DFT results

- C₂Cl₃N in P2₁/c, #14, at a pressure of 1.5 GPa: B3LYP+SOC calculated min. direct gap 6.122 eV
- Ta2Ga3 in P-1: r2SCAN-L formation enthalpy -0.13 eV atom⁻¹
- Ti₃Ni₄Ge₄ in Immm, #71, at a pressure of 9 GPa: r²SCAN (remark: doubtful: the average over energy may be far from the value at the Fermi level itself, and can even change the other way) DOS near E_F (about ±0.4 eV) 0.512 states/eV per atom
- NaSbSe₂ in R3̄m, #166: r²SCAN mean atomic volume 25.7 Å^3/atom
- FeCuAl in P4/nmm, #129, ↑↑↓↓: r²SCAN net magnetic moment μ 0.00 μ_B/atom
- Nb₄VCu₅ in P4/mmm, #123: r²SCAN mean atomic volume 14.3 Å^3/atom
- Li₈SnSiO₈ in Amm2, #38: LDA+U average electron effective mass 0.67 m_0
- TaW₃C₂N₂ in Cm, #8: GGA-PBEsol formation enthalpy -0.59 eV atom⁻¹
- HfAuAg in I4mm, #107: TM mean atomic volume 17.9 Å^3/atom
- Zn₃CdIr₄Rh₄Al₄ in P4̄3m, #215: SevenNet-0 (machine-learned potential) lowest optical phonon frequency at Γ (imaginary shown as negative) 77.16 cm-1
- C6Br6 in P21/c: LDA mean atomic volume 19.4 Å^3/atom
- MgSb₂ in Cmce, #64: GGA-PBEsol calculated E_gap 0.00 eV